Computed values

formula; space group; case; functional; remark; result
AuCd; R-3m, rhombohedral; (11-20) surface plane, 10.5 Å thick layer; DFT (PBEsol); -; "average nearest-neighbour interatomic distance 2.840 Å; geometric slab thickness excluding atomic radii 9.287 Å; min. internuclear distance 2.760 Å"
InGaS3; R3c, rhombohedral; point defect V_In[0], 30-atom host supercell; DFT (PBE); doubtful: the moment doesn't fit the electron count, so bands are partly filled on this k-mesh; "net spin magnetic moment per cell 2.275 μB; largest atomic spin magnetic moment 0.217 μB"
RuPt; P-6m2; (11-20) surface, 5.5 Å film; DFT (PBEsol); -; work function 5.00 eV
BiSbS3; C2/m, monoclinic; free-standing 2D crystal, 2 layers thick; PBE+D3(BJ); -; cleavage energy 0.34 J/m2